Computed values

compound; symmetry; system; theory; result
InGa5Te4S2; Cm; 2D sheet, 1-layer slab; HISS; "calculated smallest direct gap 2.636 eV; harmonic average of the effective mass of holes over crystal directions 0.316 m_e"
Ir3Cu4Al3 (1 0 0); P2/m; 5.6 Å thick layer; HSE; calculated electronic band gap 0.0 eV
Hf2TlC; P63/mmc; (10-10) surface, 14.3 Å film; PET-OMAD-S (machine-learned potential); E_surf 2.2 J/m^2
MgZnIn; -; slab cut parallel to the (11-20) plane, around 9 Å in thickness; HSE12+SOC; calculated electronic band gap 0.0 eV